Simulation summary

Q: What does r2SCAN give for AlO6Pb2Ta in Fm-3m?
A: The incompressibility is 192 GPa.

Task: estimate the r2SCAN result for B2Co2Eu in I4/mmm.
Answer: incompressibility 116 GPa

Task: estimate the r2SCAN result for FeNiSi4 in P4/mmm.
Answer: incompressibility 187 GPa

Task: estimate the r2SCAN result for Co2Sb2Ta3 in I4/mmm.
Answer: incompressibility 50 GPa